Within r²SCAN, Ti4TaAl3 [P4/mmm] is found to have an elongation of the crystal's equilibrium form of 1, a flatness of the Wulff construction of 1.03, a Wulff-averaged surface energy of 2.064 J/m2, a formation energy of a 5-nanometer particle of -0.065 eV/atom and a degree of sphericity of the equilibrium crystal habit of 0.94. Within r²SCAN, orthorhombic Ta2Nb3O12 (tantalum niobium oxide) [Pbcn, no. 60] (remark: with most of the surface rearranged) is found to have an elongation of the crystal's equilibrium form of 1.05, a flatness of the Wulff construction of 1.13, a Wulff-averaged surface energy of 0.716 J/m2 and a formation energy of a 5-nanometer particle of -2.751 eV/atom. Within r²SCAN, eta-Hf3N2 is found to have an elongation of the crystal's equilibrium form of 1.12, a flatness of the Wulff construction of 1, a dominant facet family's share of the equilibrium crystal shape (ECS) area of 91 %, a Wulff-averaged surface energy of 1.87 J/m2, a formation energy of a 5-nanometer particle of -1.376 eV/atom and a degree of sphericity of the equilibrium crystal habit of 0.84. tetragonal Sc-Rh-Ga compound Sc2RhGa [P4/mmm, no. 123] was studied in r2SCAN+rVV10, where its elongation of the crystal's equilibrium form equals 1, its flatness of the Wulff construction equals 1.06, its Wulff-averaged surface energy equals 1.646 J/m2, its formation energy of a 5-nanometer particle equals -0.629 eV/atom and its degree of sphericity of the equilibrium crystal habit equals 0.95. Sb5Se [Imm2] was studied in r2SCAN+rVV10, where its elongation of the crystal's equilibrium form equals 1.02, its flatness of the Wulff construction equals 1.02, its dominant facet family's share of the equilibrium crystal shape (ECS) area equals 19 %, its Wulff-averaged surface energy equals 0.37 J/m2, its formation energy of a 5-nanometer particle equals 0.099 eV/atom and its degree of sphericity of the equilibrium crystal habit equals 0.96. tetragonal Sc-Ni-Sn compound Sc2Ni2Sn [P4/mbm, no. 127] was studied in r2SCAN+rVV10, where its elongation of the crystal's equilibrium form equals 1, its flatness of the Wulff construction equals 1.1, its dominant facet family's share of the equilibrium crystal shape (ECS) area equals 32 %, its Wulff-averaged surface energy equals 1.67 J/m2, its formation energy of a 5-nanometer particle equals -0.394 eV/atom and its degree of sphericity of the equilibrium crystal habit equals 0.96. Within r2SCAN+rVV10, tetragonal MgHg4In2Te8 (magnesium mercury indium telluride) [I-4m2, no. 119] is found to have an elongation of the crystal's equilibrium form of 1, a flatness of the Wulff construction of 1.087, a dominant facet family's share of the equilibrium crystal shape (ECS) area of 45 %, a Wulff-averaged surface energy of 0.33 J/m2, a formation energy of a 5-nanometer particle of -0.283 eV/atom and a degree of sphericity of the equilibrium crystal habit of 0.91. Within r2SCAN+rVV10, cubic cobalt antimony sulfide (CoSbS) [P213, no. 198] is found to have an elongation of the crystal's equilibrium form of 1, a flatness of the Wulff construction of 1, a Wulff-averaged surface energy of 1.261 J/m2 and a formation energy of a 5-nanometer particle of -0.220 eV/atom. Within r²SCAN, Ba3BP3O12 [Ibca] is found to have an elongation of the crystal's equilibrium form of 1.83, a flatness of the Wulff construction of 1.105, a dominant facet family's share of the equilibrium crystal shape (ECS) area of 42 %, a Wulff-averaged surface energy of 0.42 J/m2, a formation energy of a 5-nanometer particle of -2.907 eV/atom and a degree of sphericity of the equilibrium crystal habit of 0.77. Within r2SCAN+rVV10, Sc5Hf5Ge6 [Amm2] is found to have an elongation of the crystal's equilibrium form of 1.02, a flatness of the Wulff construction of 1.199, a Wulff-averaged surface energy of 1.88 J/m2, a formation energy of a 5-nanometer particle of -0.551 eV/atom and a degree of sphericity of the equilibrium crystal habit of 0.95. Within r²SCAN, orthorhombic Mn-Rh-Bi compound MnRhBi3 [Cmmm, no. 65] is found to have an elongation of the crystal's equilibrium form of 1.25, a flatness of the Wulff construction of 4.746, a dominant facet family's share of the equilibrium crystal shape (ECS) area of 71 %, a Wulff-averaged surface energy of 0.26 J/m2, a formation energy of a 5-nanometer particle of -0.079 eV/atom and a degree of sphericity of the equilibrium crystal habit of 0.61. monoclinic Mn(BF4)F [C2/c, no. 15] was studied in r2SCAN+U, where its elongation of the crystal's equilibrium form equals 1.41, its flatness of the Wulff construction equals 1.23, its dominant facet family's share of the equilibrium crystal shape (ECS) area equals 58 %, its Wulff-averaged surface energy equals 0.26 J/m2, its formation energy of a 5-nanometer particle equals -2.997 eV/atom and its degree of sphericity of the equilibrium crystal habit equals 0.845.